Computed values

Calculations on an O vacancy occupied by two H in amorphous In-Ga-Zn oxide with In:Ga:Zn = 4:2:3 with HSE06 (relaxed in HSE06) (remark: a learned potential made the glass; not checked against measurements; in r2SCAN it would probably ionise first at some sites) yield a standard deviation over sites of the lowest single-hop barrier (charge 0, H moves among the metals) of 0.41 eV.
With HISS, we obtain for an O vacancy occupied by two H in amorphous In-Ga-Zn oxide with In:Ga:Zn = 4:1:1 (remark: a learned potential made the glass; not checked against measurements; in r2SCAN it would probably ionise first at some sites; a larger cell would probably lower r2SCAN's barrier at most sites) a standard deviation over sites of the lowest single-hop barrier (charge 0, from two H on metals to H2) of 0.60 eV.